Within HSE06, Ge on Hf's site near the interface of monoclinic HfO2(001) on amorphous SiO2 (interface 2 + 0.5 Å into m-HfO2, 7 oxygen neighbours) (remark: one site in one model; a metastable level; this method missed its lab check) is found to have a vertical level above valence band of monoclinic HfO2 (charge -1 to 0) of 2.60 eV, a relaxation energy after the vertical transition (charge -1 to 0) of 1.98 eV and a mass-weighted displacement ΔQ between the charge states (0/-1) of 5.2 amu^½ Å.